Formula & Symmetry & Case & Method & Remark & Result \\
\hline
TiHfTaSe6 & P1 & neutral vacant Ta site (Va_Ta), 36-atom cell, μ_i = μ_i(pure element) & r2SCAN+D3(BJ) & - & formation energy 3.53 eV \\
YMn2Si2 & I4/mmm & (100) surface, 3.8 Å film & HSE12 & doubtful: it includes the strain energy of another functional's geometry & surface energy γ 1.59 J m-2 \\
Ni4ZrTi3 & I4/mmm & - & r2SCAN & - & mean atomic volume 14.1 A^3/atom \\
Pd2AuSn4 & C2/m & (110) surface, thickness t = 11.2 Å & r2SCAN & - & surface energy γ 0.71 J m-2 \\